dissociative attachment (e + SrO → Sr + O⁻, gas phase) was studied in ωB97M-V//ωB97X-D3(BJ) (remark: not checked against measurements), where its thermochemical threshold energy at 0 K equals 2.54 eV.
S_O in monoclinic HfO2 (charge +1, spin 1/2, on the O site with 3 Hf at a mean 2.08 Å, about C1 symmetry, nucleus: Hf with 6 O at 2.06 to 2.17 Å and 1 S at 2.44 Å, 2.44 Å from the atom with the most spin) was studied in r2SCAN on HSE06 geometries (remark: this charge is never the stable one), where its net spin on the atom (in its Voronoi cell) equals -0.004 electrons.
The etch step *ReF3 + *F → ReF4(g) (the Re is an adatom, and takes F from the terrace) on Re(0001) with 3.8 F/nm² on the terrace (1.05 nm² cell) was studied in RPBE//r2SCAN+rVV10 (remark: not checked against measurements), where its reaction energy (to the adsorbed product in its lowest form found) equals 0.04 eV.
Within LAK on r2SCAN geometries, a Zn atom (bonded to 4 O at 1.92 to 2.15 Å) in amorphous In-Zn oxide (In:Zn = 1:5) (defect-free, quenched sample 1) (remark: such values missed their lab check; a learned potential made the glass) is found to have a quadrupole coupling C_Q of ⁶⁷Zn of 20.8 MHz.
An O atom (of a hydroxyl; neighbours In at 2.22 Å (which has 5 O), In at 2.25 Å (6 O), In at 2.30 Å (5 O); H at 0.969 Å; 0.97 Å from the defect) at interstitial H (charge +1; as a hydroxyl; nearest metals In at 2.6 Å, In at 2.7 Å, In at 2.7 Å, Zn at 2.7 Å and Zn at 3.6 Å) in low-density a-InGaZnO4 (ρ = 5.24 g/cm³) was studied in r²SCAN (remark: such values missed their lab check; a learned potential made the glass), where its quadrupole coupling C_Q of ¹⁷O equals -6.36 MHz and its field-gradient asymmetry η equals 0.44.
Ir_Si in 4H-SiC (on the 2b site with 4 C neighbours at a mean 1.89 Å) was studied in DD-RSH-CAM, where its highest stable charge equals 1 e and its lowest stable charge equals -2 e.
one He atom on unsupported pristine monolayer WS2 in the 1H phase was studied in rev-vdW-DF2 on r2SCAN+rVV10 geometries (remark: r2SCAN+rVV10 missed its lab check on the few such cases measured), where its adsorption energy (in its physisorption well, negative if bound) equals -0.024 eV and its energy relative to the free gas (in its well within the opening) equals 5.73 eV.
Within ωB97X-D3(BJ), gaseous HfBr(NMe2)3⁻ (doublet, anion of: bromotris(dimethylamido)hafnium) (remark: the ion is at best metastable) is found to have a lowest Hirshfeld spin population on one dimethylamido ligand of 0.05 and a highest Hirshfeld spin population on one dimethylamido ligand of 0.07.
Within r²SCAN, P42/nmc tetragonal ZrO2, La on 6.25% of cation sites, compensating O vacancies on 1.56% of O sites (clamped to the polar phase's (111) plane at -2% biaxial strain, in its own lowest orientation, one quasi-random Zr30La2O63 cell) (remark: the same calculation in r2SCAN+rVV10 missed its lab check; the tetragonal cell is distorted, and is tetragonal only on average; functionals disagree widely) is found to have a mean static permittivity (at fixed strain) of 50.2, a static permittivity normal to the film (at fixed strain, with its fourfold axis at about 55° to the film's normal) of 63.5, a lowest principal static permittivity (at fixed strain) of 20.5, a middle principal static permittivity (at fixed strain) of 46.9 and a highest principal static permittivity (at fixed strain) of 83.1.
A surface Ta atom (bonded to 5 N, and to O of the adsorbate; level with the adsorbate-free surface's top heavy atom; one of 2 alike) beside reacted O2 (split into 2 × O (on Ta)) on distorted cubic TaN(100) without adsorbates (coverage 0.65 per nm²) was studied in r2SCAN ΔSCF on r2SCAN+rVV10 geometries (remark: its lab check passed, but had no case like this; the thin slab distorts; the surface is metastable, as it has a lower form; the slab is probably too thin, so it may be 0.4 eV off; its calibration, in a metal, may not carry over; other products may be lower), where its core-level Ta 4f7/2 binding energy (from the Fermi level, calibrated to one measured line) equals 24.54 eV.
Within transition-state theory on r2SCAN+rVV10, MoOF4 adsorbed on a full inhibitor layer of aniline (bound by aniline + OH* → C6H6N* + H2O; 4.5 per nm²) on amorphous Al2O3 surface bearing 7.2 OH groups per nm² (1.11 nm² cell) (remark: not checked against measurements; one patch of a glass that a learned potential made; the slab has a lower form; with estimated vibrations) is found to have a log10 of the rate constant of molecular desorption in s⁻¹ (250 °C) of 12.8.
gaseous Si(NHiPr)(NMe2)3 was studied in PBE0-D3(BJ), where its dipole moment equals 0.29 D, its HOMO energy equals -5.85 eV, its calculated HOMO-LUMO gap equals 5.59 eV, its zero-point energy equals 946.5 kJ/mol, its standard entropy at 298 K equals 597 J/(mol K) and its harmonic wavenumber of the strongest infrared band equals 2974 cm-1.
Within rev-vdW-DF2, Ni(EtCp) adsorbed on Ni(111) is found to have a shortest bond from adsorbate Ni to surface Ni of 2.32 Å, a longest C-C bond length within the adsorbate of 1.52 Å and a longest Ni-C bond length within the adsorbate of 2.12 Å.
Within HSE, Ni on Ga's site in β-Ga2O3 (space group C2/m) (on the 4i site with 6 O neighbours at a mean 2.00 Å) (remark: this method missed its lab check on levels) is found to have a zero phonon line (electron capture at charge 0) of 2.45 eV, a relaxation energy (electron capture at charge 0) of 1.12 eV, a mean phonon energy (electron capture at charge 0) of 77 meV, a lower bound on the Huang Rhys factor (electron capture at charge 0) of 14.5, a classical barrier to nonradiative capture (electron capture at charge 0) of 0.40 eV and an emission peak if radiative (electron capture at charge 0) of 1.33 eV.
The reaction GaCH3(g) + NH2* → NH(GaH(CH3))* (insertion in a surface bond) at a surface Ga atom on H-terminated GaN(0001) apart from the reaction site (H on three top atoms in four, a neighbouring Ga bears H, 1.05 nm² cell) was studied in HSE06-D3(BJ)//r2SCAN+rVV10 (remark: not checked against measurements; the surface rearranged as it relaxed), where its adsorption energy before reaction (negative if bound) equals -3.10 eV and its reaction energy (from the separated reactants to the product) equals -2.16 eV.
One Ar atom in a-SiBCN containing 8 at.% H (Si28B24N54C8H10 cell) (at one cell's bottleneck, in a ring of 5 Si, 4 B, 1 C and 8 N atoms, centred 1.71 Å from the nearest atom of the undisturbed glass, closest contact Ar to H 1.91 Å) was studied in rev-vdW-DF2 on r2SCAN+rVV10 geometries (remark: not checked against measurements; the glass is a bond-switching model), where its barrier to permeation (highest point of the easiest path through the glass, relative to the free gas) equals 0.80 eV and its barrier to diffusion (highest point of the easiest path through the glass, relative to the lowest site) equals 1.07 eV.